Mg4Hg4SeSTe6 [Cm]; r2SCAN+rVV10 (remark: doubtful: it includes the strain energy of another functional's geometry); energy of mixing from Mg2Hg2STe3 and Mg2Hg2SeTe3 in the P3m1 structure: -0.213 meV/atom